compound, symmetry, system, method, remark, result
Ca1 F6 Na1 Y1, P3, "neutral F_{i} defect, 27-site supercell, all Δμ = 0 relative to the elemental phases", MS1, doubtful: it includes the strain energy of another functional's geometry, energy of formation 0.90 eV
Ti5In4, -, "(110) film, about 7 Å thick, with Pb for the outermost In", PBEsol, -, DOS within ~0.2 eV of E_F 1.155 states/eV per atom